First-principles data

Task: estimate the HSE06-D3(BJ)//r²SCAN+rVV10 with a ωB97M-V cluster correction result for the reaction O-H* + O-Sn(NMe2)3* → (O)2Sn(NMe2)2* + HNMe2 (later ligand exchange; following O-H* + Sn(NMe2)4 → O-Sn(NMe2)3* + HNMe2; the grafted Sn is bonded to one O of the surface) on (101) surface of α-cristobalite SiO₂ with 4.9 Q³ silanols per nm² (simulation cell of area 1.63 nm²) (remark: r2SCAN+rVV10 missed its lab check on barriers; a higher saddle may lie on the way; the saddle covers only a later part of the step).
Answer: Ea 0.11 eV and overall barrier height including desorption, max(Ej − Ei) over all states i and later states j 0.21 eV

Q: What does rev-vdW-DF2//r²SCAN+rVV10 give for the reaction SiH3CH3(g) → SiH3* + CH3* (dissociative adsorption; the two halves go to neighbouring atoms of two dimers in one row) at whichever two nearby dimer atoms give the lowest path (bare Ge and bare Ge) on bare Ge(001)-2×1 surface (surface supercell of 2.56 nm²) (remark: r2SCAN+rVV10 missed its lab check on barriers; a lower path may exist)?
A: The activation energy from the adsorbed state is 1.47 eV, the transition state energy with respect to the isolated reactants is 1.05 eV, the reverse reaction barrier is 1.94 eV and the ΔE‡_overall, largest rise from any state to a subsequent one is 1.47 eV.